Simulation summary

| compound | space group | system | theory | remark | result |
|---|---|---|---|---|---|
| silicon carbodiimide nitride (Si2CN4) | Aea2 | platinum on the silicon site | r2SCAN | the spin is unsure | number of singly occupied orbitals in the -4 charge state 0.0; m_loc(Pt), q = +1, PAW-sphere projection 0.30 μB; m_loc(Pt), q = -1, PAW-sphere projection 0.52 μB; m_loc(Pt), q = -2, PAW-sphere projection 1.12 μB; m_loc(Pt), q = -3, PAW-sphere projection 0.59 μB |
| La2O3 glass | - | reaction La-O + NH3 → La-NH2 + H-O of one molecule with one La-O bond, single 2.55 Å bond chosen for low E_TS, 6 O around the attacked La and 4 La around the leaving O, whose other bonds make 89°, 94° and 122° with this one | r²SCAN+rVV10 | this method missed its lab check on reaction energies; a learned potential made the glass; other bonds change too; the search is unsure in glasses with a metal; the attacked bond doesn't fully break | ΔE_rxn (vs. free molecule + empty glass, negative = favourable) -0.35 eV |
| a 6-atom Mn cluster on hydroxylated monoclinic HfO2(-111), with 2.3 terminal OH and 2.3 bridging OH per nm² | - | unreacted with the surface | PBEsol | the same calculation in r2SCAN+rVV10 missed its lab check; rests on an intact structure that is metastable against reacting with the surface; the flat form isn't level | energy difference between heaped or upright and flat-lying structures (former minus latter) -0.36 eV |
| Si-site P at the commensurate tetragonal WSi2(110)/TiN(111) heterointerface, N-terminated on the TiN side | - | solute on the most compressed Si site, one per 0.71 nm², 4:9 cell match, 0.2° rotation, TiN strain 1.2% and 0.4% | r2SCAN | not checked against measurements; an idealized interface, with no sites tried inside the TiN | E_seg relative to a substitutional site in bulk WSi2 (negative if bound) 0.90 eV |
| bare Ir(111) | - | band of the skeletal bend at N bonded to two C and two Ir (mixed with the skeletal bend at Ir bonded to 9 Ir and N; antisymmetric Ir-N stretch of N bonded to two C and two Ir; the 2nd highest in wavenumber of 3 such; one mode per cell) at the reacting site after the step Hf(NMe2)4 → Hf(NMe2)3* + NMe2*, 1.0 nm² cell | r²SCAN+rVV10 | not checked against measurements; the product may have lower forms | integrated IR absorption intensity per cell, polarised along the surface normal 0.0 km/mol |
| ZnTe | F-43m | Al on Zn's site, charge +1, no free-carrier scattering, 1e20 defects/cm³ | r²SCAN + T-matrix and Boltzmann transport | this method missed its lab check on dopants that give free carriers; the defect's scattering is probably a little low | lattice thermal conductivity κ_L at 200 K 25.1 W/m-K; lattice thermal conductivity κ_L at 400 K 11.8 W/m-K; lattice thermal conductivity κ_L at 600 K 7.27 W/m-K |
| Bi3SbTe6 | R-3m | C on Te's site, an ordered alloy, on the 6c site with 3 Bi neighbours at a mean 3.07 Å | r²SCAN+rVV10 | a lower state may be missing; the spin is unsure; this charge state isn't settled | m_loc(C), q = -1, PAW-sphere projection 0.40 μB |
| one Pd atom replacing one Si atom 4.6 Å under the Si-terminated (111) face of NiSi2 | - | - | r²SCAN+rVV10 on rescaled rev-vdW-DF2 geometries | the same calculation in rev-vdW-DF2 missed its lab check on pure metals | substitution energy E_sub (Pd on the Si site, elemental solid reference states) -0.43 eV |
| amorphous Ga-Zn oxide (Ga:Zn = 1:2) | - | Zn atom (bonded to 4 O at 1.85 to 2.09 Å), defect-free, quenched sample 5 | r²SCAN with semicore states | such values missed their lab check; a learned potential made the glass | nuclear quadrupole coupling constant C_Q of ⁶⁷Zn 27.9 MHz |
| IGZO (InGaZnO4) | P2/m | complex of silicon on the gallium site and lithium on the zinc site, cation-ordered structure, total magnetic moment 1 μB for q = +1 and 0 μB for q = 0 | HISS | this method missed its lab check | (+1/0) thermodynamic transition level above the valence band edge 0.98 eV; (+1/0) thermodynamic transition level below the conduction band edge 3.07 eV |
| CH3* ⟶ CH2* + H* on a 15.8 nm⁻² Si-precovered, Si-terminated PtSi(011) surface (b < a < c) | - | slab cell with a surface area of 1.58 nm² | harmonic transition-state theory on rev-vdW-DF2 | this method missed its lab check on clean surfaces' barriers; the surface itself rearranges; the layer rearranges into a lower form than its reference; an adsorbed state may be short-lived; the barrier may be too high, as the path starts above the reactants' lowest state; the search may have missed a lower arrangement of the layer | log10 k_b (s⁻¹ per site, unit coverages) at 300 °C -4.1 |
| short-circuited TiN(111)/HfO2(001)/TiN(111) capacitor with a polar Pca2_1 film and Ti-terminated electrodes | - | 8 cation planes thick, rock-salt TiN strained to fit the film, abrupt single-domain model, polarization counted from cubic fluorite, polarized from bottom to top, with one O moved from the film's outermost layer into the electrode at the top interface, one per 79 Å², neutral cell, planes counted from the interface that the polarization points away from | r²SCAN+rVV10 | not checked against measurements; an electrode reconstructed; the defect may be spread over several sites | polar cation–anion off-centring along the film normal in cation layer 2 0.27 Å; polar cation–anion off-centring along the film normal in cation layer 3 0.28 Å; polar cation–anion off-centring along the film normal in cation layer 4 0.28 Å; polar cation–anion off-centring along the film normal in cation layer 5 0.29 Å; polar cation–anion off-centring along the film normal in cation layer 6 0.28 Å; polar cation–anion off-centring along the film normal in cation layer 7 0.28 Å |
| gas-phase dissociative ionization e⁻ + La(NH2)(OEt)2 → La(NH2)(OEt)⁺ + OEt + 2 e⁻ | - | - | CCSD(T)//ωB97X-D3(BJ) | not checked against measurements; a structure keeps a stray imaginary mode | thermodynamic threshold (T = 0 K) 9.50 eV |
| substitutionally N-doped HfS2 (P-3m1, 2.08% of S sites, 6.2×10²⁰ cm⁻³) | - | layered bulk, neutral dopants in a periodic supercell, undoped r2SCAN+rVV10 lattice parameters, without SOC | HSE06 on r²SCAN+rVV10 geometries | not checked against measurements | distance of the Fermi level below the top of the valence band when as many holes are added to the undoped host's rigid bands 0.135 eV; DOS at the Fermi level in the rigid-band approximation (undoped host, same hole density) 4.8e+21 per eV per cm³ |
| bare Re(0001) | - | ordered monolayer of the amine C8H19N (R-NH2 → RNH2*, R = octyl), 4.36 molecules per nm², 2 per cell | rev-vdW-DF2 | this kind of calculation missed its lab check; such tilts were far too large | mean chain tilt from the substrate normal 40 degrees |
| single V adatom on clean Si(100)-p(2×2) with buckled dimers | - | - | transition-state theory on rev-vdW-DF2 with r²SCAN+rVV10's prefactor | the same calculation in r2SCAN+rVV10 missed its lab check on barriers; the adatom is metastable, as it's lower once it enters or rearranges the surface; it lies within the top layers, so is no ordinary adatom; assumes that the spin changes freely along the path; functionals disagree on its spin | hopping rate per path in the easiest direction at 25 °C 3.2e-11 s⁻¹; hopping rate per path in the easiest direction at 100 °C 1.8e-06 s⁻¹; hopping rate per path in the easiest direction at 250 °C 0.48 s⁻¹; hopping rate per path in the easiest direction at 400 °C 480 s⁻¹ |